compound  symmetry  system  functional  remark  result
orthorhombic VTaH  Fdd2  -  DFT-PBE  -  heat of formation -0.1 eV per atom
rhombohedral BiSbSTe2  R3m  -  DFT (LDA)  -  calculated smallest valence-to-conduction band gap at the same k-point 0.150 eV
BaSnS2  P21/c  (010) surface, 11.9 Å film  AM05  doubtful: it includes the strain energy of another functional's geometry  specific surface energy 0.2 J m-2
trigonal SnP(11-20) surface  P-3m1  4.2 Å film  BLYP  -  E_vac − E_VBM 4.1 eV
monoclinic Pt4ZrLu  C2/m  -  SevenNet-l3i5 (machine-learned potential)  -  shear modulus (VRH average) 48.57 GPa; Hill Young's modulus E_H 132.9 GPa; highest zone-center phonon frequency of the computed cell 174.8 1/cm
monoclinic ordered Ta0.5Nb0.5Al3  C2/m  Ge substitutional on Al (Ge_{Al}) (next to 8 Al, 2 Nb and 2 Ta), 2.78% Ge  DFT-PBE  -  cell parameter a 9.435 Å; unit cell dimension b 3.852 Å; c lattice constant 7.705 Å; average of the 12 shortest interatomic distances from the doping site 2.839 Å; volume change per atom 0.014 %
trigonal ZnCo3Si5(11-20) surface  P3m1  3.8 Å film  DFT-PBE  -  vacuum work function 4.7 eV
orthorhombic SnTl2Hf4  Cmmm  -  DFT-PBEsol  -  average distance from Sn to its 12 nearest neighbors 3.055 Å
Mg2ZnO3  P-3m1  neutral Mg-on-Zn antisite, 24-atom cell  HSE06@PBE  -  calculated max. energy gap near E_F 4.928 eV; calculated energy gap between occupied and unoccupied states 4.928 eV
tetragonal YOF(100) surface  P4/nmm  5.7 Å film  DFT (r2SCAN)  -  E_vac − E_VBM 4.8 eV
Ruddlesden-Popper Ba2ZrO4  I4/mmm  (001) surface, 13.4 Å film  vdW-DF-cx  doubtful: it includes the strain energy of another functional's geometry  specific surface energy 0.8 J m-2
CuAu-I Al0.5In0.5As  -  -  PET-OMAD-S (machine-learned potential)  -  shear modulus (VRH average) 28.76 GPa; Hill Young's modulus E_H 74.43 GPa; mixing energy relative to InAs and AlAs in the F-43m structure 11.34 meV/atom; ν_H 0.294; longitudinal acoustic velocity (polycrystalline average) 4.549 km/s; S-wave velocity of the polycrystalline material 2.457 km/s
tetragonal WGeSi  P4/nmm  Ni substitutional on Si (Ni_{Si}), 1 in 8  PET-OMat-S (machine-learned potential)  -  energy of substitution 1.4 eV
monoclinic ordered Ge0.5Si0.5O2(001) surface  P21  14.1 Å film  HSE06@PBE  -  calculated VBM–CBM gap 4.6 eV
trigonal Sn2GaAg9  P-3m1  -  MS2  -  N(E) within ~0.4 eV of E_F 0.314 states/eV per atom
orthorhombic TiSi(010) surface  Cmmm  16.8 Å film  r2SCAN+rVV10  -  vacuum work function 3.6 eV
Li3Bi  Immm  -  PET-OMAD-S+D3(BJ) (machine-learned potential)  -  average volume per atom 17 Å^3/atom
orthorhombic In4PAsSb2  Pmm2  neutral Sb vacancy (V_{Sb}) (site 2 of 2), 32-atom cell  DFT-PBEsol  -  average outward displacement of the defect's nearest neighbors -0.301 Å; largest displacement of a host atom 0.726 Å
A-type Sc2O3(0001) surface  -  11.1 Å film  PW91  doubtful: it includes the strain energy of another functional's geometry  specific surface energy 0.3 J m-2
rhombohedral CuAgLi4Sb2  R3m  -  DFT-PBE  -  directionally averaged hole effective mass (harmonic mean) 0.104 mₑ; shear modulus (VRH average) 25.98 GPa; Hill Young's modulus E_H 66.33 GPa; second-order elastic constant C11 101.7 GPa; second-order elastic constant C12 29.59 GPa
InVC2  R3m  (11-20) surface, 10.2 Å film  HSEsol  -  CBM depth below vacuum 3.6 eV
wurtzite AlP  P63mc  (11-20) surface, 5.8 Å film  HSE06@PBE  -  CBM depth below vacuum 4.2 eV
AgCdSb  F-43m  Sn substituting for Sb, 1 in 8  DFT-PBE  doubtful  energy of substitution 0.0 eV
hexagonal Mo2WC3  P-6m2  neutral H interstitial (H_{i}), 24-atom cell, from the pure elements  DFT-PBEsol  -  ΔE_f 0.5 eV